First-principles data

[HISS] H interstitial near the GeO₂–Ge(001) interface, 0.8 Å deep in the amorphous GeO₂ measured from interface #1, number of O bonds 1 for charge +1 e and 1 for charge -1 e (remark: one site in one model; includes a wider rearrangement of the stack; the H stays a proton, with its electrons on the stack's own atoms; the same calculation in HSE06 missed its lab check): energy of the +1/-1 charge transition level above the valence-band maximum of germanium = 0.86 eV